{"compound": "cubic GaAs", "system": "point defect Ti_i, charge +2, spin 1, about C3v symmetry, nucleus: As with 4 Ga at 2.38 to 2.47 Å, 5.05 Å from the atom with the most spin, mean of 3 alike", "method": "HSE06", "remark": "the isotropic part lacks core polarization; in a test radical the isotropic part was over 25% off the all-electron value", "⁷⁵As principal hyperfine coupling constant of smallest magnitude [MHz]": 10.6, "arsenic-75 hyperfine tensor eigenvalue with the middle absolute value [MHz]": 11.2, "principal HFCC A(⁷⁵As), greatest in magnitude [MHz]": 11.4}
{"compound": "sinoite (Si2N2O)", "system": "B_Si–O_N center, charge -1, spin 1/2, about C1 symmetry, nucleus: Si with 1 O at 1.65 Å and 3 N at 1.69 to 1.75 Å, 3.07 Å from the atom with the most spin", "method": "PBEsol on HSE06 geometries", "remark": "this charge is never the stable one", "net spin within the atom's Voronoi cell [electrons]": 0.040}
{"compound": "amorphous InGaZnO_x (In/Ga/Zn molar ratio 1/4/1)", "system": "Ga atom (bonded to 4 O and 1 H; to 5 O without the defect; 1.79 Å from the defect) at an O vacancy holding two H (charge 0; as two H on metals; the missing O was bonded to 3 Ga and 1 Zn; nearest metals Ga at 1.7 Å, Ga at 2.0 Å, Ga at 2.4 Å, Zn at 2.7 Å and Ga at 3.5 Å)", "method": "r2SCAN", "remark": "not checked against measurements; a learned potential made the glass; with the core hole its sign may differ", "Ga 1s BE shift (initial state only) vs. mean Ga BE of the defect-free film [eV]": 0.06, "Ga 1s BE shift (initial state only, same atom, defective minus pristine) [eV]": 0.47}
{"compound": "Al(CH3)Cl on Al3Ta(110) with Al termination and an C precoverage of 9.3 per nm²", "system": "periodic surface cell of 1.4 square nanometres", "method": "RPBE//rev-vdW-DF2", "remark": "the same calculation in rev-vdW-DF2 missed its lab check on clean surfaces; the surface itself rearranges; the layer rearranges into a higher form than its reference, and a lower one may exist; an adsorbed state may be short-lived; the layer has a lower arrangement that the search missed; the search may have missed a lower arrangement of the layer; may include a further rebuilding of the surface", "formation energy (reference phases: Al(s), CH4(g), HCl(g), H2(g)) [eV]": -1.76}
{"compound": "wurtzite ZnO with 25% Na and 25% Al on the cation sublattice", "system": "zero stress, one Zn24Na12Al12O48 special quasirandom structure (SQS), single-domain", "method": "PBEsol", "remark": "not checked against measurements", "elastic stiffness C11 [GPa]": 150, "elastic stiffness C12 [GPa]": 83, "elastic stiffness C13 [GPa]": 76, "elastic stiffness C33 [GPa]": 148, "elastic stiffness C44 [GPa]": 36}
{"compound": "sphalerite-type CdTe", "system": "V_Te–H_i center, most favourable atomic arrangement for each defect charge", "method": "r2SCAN", "remark": "not checked against measurements", "relaxation volume (charge state -1, electron reservoir at the VBM) [Å³]": -42.2, "relaxation volume in charge state -1 with the Fermi level at the conduction band minimum [Å³]": -54.9, "biaxial strain coefficient of the defect formation energy ((001) plane, tensile positive), lowest value over all orientations, charge state -1, Fermi energy at the valence-band edge [meV/%]": 26, "maximum dE_f/dε over defect orientations for biaxial tensile strain in the (001) plane, q = -1, EF at the VBM [meV/%]": 156, "minimum ∂E_form/∂ε over orientations, uniaxial tension along [110] with lateral relaxation, charge state -1, Fermi level at Ev [meV/%]": 13, "formation energy change per unit tensile strain under [110] uniaxial stress, highest value over orientations, q = -1, EF at the valence band maximum [meV/%]": 80}
{"compound": "zinc-blende GaSb", "system": "point defect Ru_i", "method": "r²SCAN+rVV10", "remark": "the guest may have taken a host atom's site", "Q_Bader(Ru), q = +2 [e]": -0.35}
{"compound": "a-In-Ga-O (cation ratio In:Ga = 1:2)", "system": "O atom (neighbours Ga at 1.90 Å (which has 4 O), Ga at 1.97 Å (5 O), In at 2.20 Å (5 O), In at 2.24 Å (6 O); 2.45 Å from the defect) at an O vacancy holding one H (charge +1; as H on metal; the missing O was bonded to 1 In and 2 Ga; nearest metals Ga at 1.7 Å, In at 2.0 Å, Ga at 2.6 Å, Ga at 3.3 Å and In at 3.4 Å)", "method": "r²SCAN ΔSCF", "remark": "not checked against measurements; a learned potential made the glass; without the cell's charged background, about 0.2 eV higher per unit of positive charge", "EB(O 1s) − ⟨EB(O 1s, defect-free film)⟩ [eV]": 0.60}
{"compound": "(0001) face of beta-Si3N4 carrying 6.0 NH2 sites and 6.0 NH sites per nm²", "system": "band of the N-H stretch of hydrogen-bonded NH bonded to two Si (one mode per cell) at the reacting site after the step N-H* + SiPh(OMe)3 → N-SiPh(OMe)2* + MeOH, slab model with a cell area of 1.5 nm²", "method": "r²SCAN+rVV10", "remark": "the product may have lower forms", "average bond length for the stretching mode [Å]": 1.030, "longitudinal Cartesian force constant between the bonded atoms [eV/Å²]": 34.6, "hydrogen-bonded H···N separation [Å]": 1.94}
{"compound": "reaction SiCl4* → SiCl3* + Cl* on Co/Si-terminated CoSi(100) precovered with 1.9 (EtCp) per nm²", "system": "periodic surface cell of 1.56 square nanometres", "method": "rev-vdW-DF2", "remark": "this method missed its lab check on clean surfaces' barriers; DFT didn't follow the whole path; the clean surface's cell may differ in width", "transition-state energy relative to that on the clean surface, both referenced to the gas phase [eV]": -0.01}
{"compound": "θ-Al2O3", "space_group": "C2/m", "system": "H_i–H_i center, +1 charge state, S = 1/2, symmetry close to C1", "method": "PBEsol on HSE06 geometries", "remark": "this charge is never the stable one", "net unpaired spin on all aluminum atoms combined [electrons]": 0.09, "net unpaired spin on all hydrogen atoms combined [electrons]": 0.51, "net unpaired spin on all oxygen atoms combined [electrons]": 0.41}
{"compound": "Pca2₁ ZrO2 with Y on 6.25% and Mo on 3.12% of the cation sites", "system": "zero external stress, one special quasi-random Zr29Y2MoO64 cell, domain-wall-free switching with interchange of the spacer and polar layers", "method": "LDA", "remark": "the same calculation in r2SCAN+rVV10 missed its lab check; real films switch at far lower fields", "theoretical intrinsic coercivity from the steepest slope of the polarization-reversal path, forward [MV/cm]": 8.4, "intrinsic coercive field from the maximum slope of the switching path, backward [MV/cm]": 8.5}
{"compound": "a-Ga-Zn-O (cation ratio Ga:Zn = 1:1)", "system": "O atom (bonded to 1 Ga and 2 Zn; to 1 Ga and 3 Zn without the defect; 1.69 Å from the defect) at interstitial H (charge +1; as a hydroxyl; nearest metals Zn at 2.2 Å, Ga at 2.3 Å, Zn at 2.4 Å, Zn at 2.6 Å and Ga at 2.6 Å)", "method": "r2SCAN", "remark": "not checked against measurements; a learned potential made the glass; without the cell's charged background, about 0.2 eV higher per unit of positive charge; with the core hole its sign may differ", "O 1s BE shift (initial state only) vs. mean O BE of the defect-free film [eV]": -0.08, "O 1s BE shift (initial state only, same atom, defective minus pristine) [eV]": 0.01}
{"compound": "vapor-phase exchange reaction of Ta(CH3)3Cl2 with SiH3N(CH3)2 yielding Ta(N(CH3)2)(CH3)2Cl2 and SiH3CH3", "method": "PW6B95-D3(BJ)//ωB97X-D3(BJ)", "remark": "not checked against measurements", "enthalpy of reaction at 298 K [kJ/mol]": -78.4}
{"compound": "Pt(111) (clean surface)", "system": "ordered monolayer of the thiol C12H23F3S (R-SH → RS* + ½ H2, R = 12,12,12-trifluorododecyl), coverage 5 molecules nm⁻², 1 per surface cell", "method": "rev-vdW-DF2", "remark": "not checked against measurements", "grafting energy per molecule from the vapour onto the ungrafted surface (favourable when negative) [eV]": -2.35, "energy change per unit area on reaction of the gas with the uncoated surface (negative if energy is released) [eV/nm²]": -11.7, "work function of the bare surface [eV]": 5.98}
{"compound": "free-standing α-Al2O3 in the corundum structure (R-3c, (01-12) slab, thickness = 8 cation layers)", "system": "1 La on Al sites per 97 Å² surface cell, in the second cation layer, 2×2 supercell, bare, hkl referred to 4.8 × 4.8 × 13.0 Å", "method": "r²SCAN on r²SCAN+rVV10 geometries", "remark": "not checked against measurements", "solution energy (taking up hexagonal La2O3 and giving off corundum) [eV per La]": 3.289, "change in vacuum-level offset upon doping (face nearer the dopants minus far face) [eV]": 0.17}
{"compound": "the gas-phase protolysis MoI4 + (CH3)3CNH2 → Mo((CH3)3CNH)I3 + HI", "method": "ωB97M-V//ωB97X-D3(BJ)", "remark": "this method missed its lab check on activation energies", "ΔH‡(298 K) relative to separated reactants on the triplet surface [kJ/mol]": 42.8}
{"compound": "dissociation of adsorbed RuOF4 into adsorbed RuF4 and O on O-precovered Ru(0001) (9.8 O atoms per nm²)", "system": "periodic surface cell of 1.02 square nanometres", "method": "harmonic transition-state theory on r²SCAN+rVV10//rev-vdW-DF2", "remark": "the same calculation in rev-vdW-DF2 missed its lab check on clean surfaces' barriers; may be too fast, as any rise to the separated fragments isn't counted", "log10 γ (reaction probability per gas-phase collision with the surface, no blocking by the layer, 300 °C)": 0.0}
{"compound": "N-adsorbed NiAl(110) (θ = 8.7 N/nm², initially adsorbate-free surface)", "system": "in-plane supercell area: 0.92 nm2", "method": "RPBE//r²SCAN+rVV10", "remark": "a rebuilt layer, which a real surface needn't reach; r2SCAN+rVV10 missed its lab check on level shifts", "φ [eV]": 3.81, "Φ(modified) − Φ(unmodified) [eV]": -0.81}
{"compound": "Si-rich a-SiN:H with 13 at.% H (Si52N56H16 model)", "system": "reaction Si-H + NH3 → Si-NH2 + H2 of one molecule with one Si-H bond, for a single site chosen for its low-energy transition state, bond length 1.49 Å, the Si under attack bound to 2 H and 2 N and the departing H to 1 Si", "method": "r²SCAN on r²SCAN+rVV10 geometries", "remark": "the same calculation in r2SCAN+rVV10 missed its lab check on reaction energies; the glass is a bond-switching model", "reaction energy (relative to the gas-phase molecule and pristine glass, by-product in the gas phase, negative if exothermic) [eV]": -0.56}
{"compound": "aminated monoclinic HfO2(001), with 3.8 bridging NH2 and 3.8 bridging OH per nm², then modified (added HF: 5.7 per nm²)", "system": "recoil ejection of F from the surface, 1.06 nm² slab at 0 K, F launched along the outward normal from 2.32 Å below the top atom, 1 bond to substrate Hf", "method": "HSE06 on r²SCAN geometries", "remark": "not checked against measurements", "ΔE for removal of neutral F to infinity (all atoms frozen) [eV]": 7.14}
{"compound": "the reaction Mo(N(CH3)2)4(NH2)* + H* → Mo(N(CH3)2)3(NH2)* + HN(CH3)2* on Mo/N-terminated β-Mo2N(001)", "method": "rev-vdW-DF2", "length of the breaking Mo-N bond in the transition state [Å]": 3.54, "dTS(N-H), forming bond [Å]": 1.46, "imaginary frequency of the transition state (magnitude, rigid slab) [1/cm]": 1260, "q_ads(TS), net Bader charge [e]": -1.09, "ZPE correction to the forward barrier [eV]": -0.01}
{"compound": "Rh atom dissolved interstitially in amorphous HfAl2O5", "system": "charge state -1, EF at midgap, averaged over the lowest-energy site of each cell", "method": "r²SCAN+rVV10 on r²SCAN geometries", "remark": "not checked against measurements; a learned potential made the glass; the glass settled further in some cells", "formation energy in the Rh-rich limit (bulk Rh reference) [eV]": 3.26, "E_sol vs. isolated Rh atom [eV]": -2.53}
{"compound": "Ag", "space_group": "Fm-3m", "system": "In-Ni pair (In on Ag's site and Ni on Ag's site), 108-site supercell, 5.03 Å apart, on lattice sites 5.03 Å apart, sharing 2 host neighbours", "method": "r2SCAN", "relaxation volume change ΔV_rel on pairing [Å³]": 0.6, "maximum displacement d_max of the host atoms [Å]": 0.08, "Bader charge on In [e]": 0.47, "closest In-Ag contact [Å]": 2.92, "In off-site displacement [Å]": 0.02, "Bader charge on Ni [e]": 0.06}
{"compound": "Ag in place of one Mo atom 5.2 Å below the Mo(111) surface", "method": "RPBE on rescaled rev-vdW-DF2 geometries", "remark": "the same calculation in rev-vdW-DF2 missed its lab check on pure metals", "reaction energy ΔE for host + Ag(s) → Ag-substituted host + Mo(s) [eV]": 2.27}
{"compound": "interstitial Li near the interface of amorphous HfO2 on amorphous InGaZn4O7", "system": "1.6 Å into the amorphous InGaZn4O7 from interface 2, bonded to 4 O + 1 Zn at charge +1", "method": "HISS", "remark": "one site in one model; shallow levels aren't counted; includes a wider rearrangement of the stack", "lowest-formation-energy charge state across the whole amorphous InGaZn4O7 band gap [e]": 1}
{"compound": "aqueous reaction H3PO4 + H4O7Si4 (SMILES O[Si]12O[SiH]3O[SiH](O[SiH](O3)O1)O2) → H7O11PSi4 (SMILES O=P(O)(O)O[Si]1(O)O[SiH]2O[SiH](O)O[SiH](O2)O1)", "system": "1 M undissociated species in pure water, implicit solvent only", "method": "ωB97M-V/SMD//B3LYP-D4", "remark": "checked against only a few measurements", "free energy of reaction ΔGr (T = 25 °C) [kJ/mol]": -49.3, "change in electronic energy on reaction [kJ/mol]": -99.5}
{"compound": "ferroelectric Pca2_1 ZrO2(001) film sandwiched between W-terminated WN(0001) electrodes under short-circuit conditions", "system": "single-domain slab with 8 cation planes, WN in the NiAs structure strained to fit it, atomically abrupt interfaces, polarization measured from the cubic fluorite structure", "method": "LDA on r²SCAN+rVV10 geometries", "remark": "the same calculation in r2SCAN+rVV10 missed its lab check; the electrode is strained by up to 6.8%; includes any change in the interface's bonding", "Φn(P away from electrode) − Φn(P toward electrode) [eV]": -0.20}
{"compound": "reaction Co(tmeda)Cl2* → Co(CH3N(CH3)CH2CHN(CH3)CH3)Cl2* + H* on Si-terminated CoSi2(111) precovered with 8.1 Cl per nm²", "system": "1.49 nm² cell, tmeda: tetramethylethylenediamine", "method": "optB88-vdW//rev-vdW-DF2", "remark": "the same calculation in rev-vdW-DF2 missed its lab check on clean surfaces' barriers; the barrier may be far too high, as the path may not begin at the reactant's lowest pose; the surface itself rearranges; the clean surface was searched harder than the layer; it binds differently on the clean surface; the clean surface's value is doubtful", "transition-state energy relative to that on the clean surface, both referenced to the gas phase [eV]": 2.61}
{"compound": "monoclinic ZrO2", "system": "point defect La_Zr, charge +2, spin 3/2, about C1 symmetry, nucleus: O with 1 O at 2.10 Å and 4 Zr at 2.22 to 2.45 Å, 8.09 Å from the atom with the most spin", "method": "HSE06", "remark": "a lower, rearranged state exists", "smallest-magnitude principal value of the ¹⁷O hyperfine tensor [MHz]": 0.22, "¹⁷O A-tensor eigenvalue of intermediate magnitude [MHz]": 0.50, "¹⁷O A-tensor eigenvalue of largest magnitude [MHz]": -73.5, "core-polarisation term of the isotropic ¹⁷O HFCC [MHz]": 21.2}
{"compound": "initially bare Ir(100), after adsorbing 0.9 Br per nm²", "system": "removal of one surface atom as Ir(g), 1.18 nm² cell", "method": "rev-vdW-DF2//r²SCAN+rVV10", "remark": "not checked against measurements; an upper bound", "energy cost of removal at the easiest site found, with any ligands abstracted from the surface [eV]": 8.03}
{"compound": "gas-phase ion-pair formation e⁻ + GeH3(NMe2) → GeH3⁻ + NMe2⁺ (rearranged) + e⁻", "method": "r²SCAN-D4//ωB97X-D3(BJ)", "remark": "not checked against measurements", "thermochemical threshold Eth(0 K) [eV]": 7.14}